Compound & System & Method & Remark & Net Ir growth per cycle (100 °C) [atoms/nm²] \\
\hline
AB-type thermal ALD of Ir on Ir(111) (A = Ir(CH2CHCH2)(CO)3, B = 1,3-cyclohexadiene) & doses: 10 Pa for 2 s then 100 Pa for 10 s, with 5 s purges, chd: 1,3-cyclohexadiene & a mean-field microkinetic model on rev-vdW-DF2 (worse than guessing on published processes) & this model missed its lab check; the model has no sink for the precursor's carbon, so any that stays limits growth; by-products leave only because the model's crowding weakens their binding; unlimited, CVD-like growth from an endless supply of gas & 2.7 \\